Calculations on CoFe5 in P-1 with MEAM (force field) yield a Hill-averaged shear modulus GH of 82.93 GPa, a Hill Young's modulus EH of 217.0 GPa, a polycrystalline Poisson's ratio ν (Hill average) of 0.308, a speed of sound (longitudinal, polycrystalline) of 6.106 km/s, a transverse elastic wave velocity in the polycrystal of 3.215 km/s and a Debye temperature from elastic constants of 471.9 K.
Calculations on a neutral Al vacancy (site 5 of 5) in Ag3Al5 in P1 (32-atom cell, Ag-rich) with PET-OMat-S (machine-learned potential) yield a formation enthalpy of 0.64 eV.